| crystal | case | method | result |
|---|---|---|---|
| transition state of the gas-phase reaction CoCp2 + C6H5OH → Co(OC6H5)Cp + CpH | quartet path; second reactant: a molecular model of a phenolic hydroxyl; surface modeled: an oxidised carbon mask, or a resist | ωB97X-D3(BJ) | bond-breaking Co···C distance 2.31 Å; MBO of the breaking Co–C bond 0.78; bond-breaking H···O distance 1.30 Å; MBO of the breaking H–O bond 0.32; forming Co–O bond length 1.96 Å; MBO(Co···O) for the bond being formed 0.48 |
| gaseous Co(CO)(NO)(NMe3)⁻ | doublet, anion of: carbonyl(nitrosyl)(trimethylamine)cobalt | ωB97X-D3(BJ) | Co–C interatomic distance (central atom to ligand) 1.737 Å; shortest Co–N bond length (central atom to ligand) 1.814 Å; longest Co(center)–N(ligand) distance 2.216 Å; C-Co-N bond angle (min.) 105 degrees; largest carbon–cobalt–nitrogen bond angle 159 degrees; N-Co-N bond angle 96 degrees |